| formula | symmetry | theory | ΔE_f [eV atom⁻¹] |
|---|---|---|---|
| Ca5 Ge10 Tb4 | Amm2 | DFT-r2SCAN | -0.79 |
| B4 Re2 Ti1 | Immm | DFT-r2SCAN | -0.55 |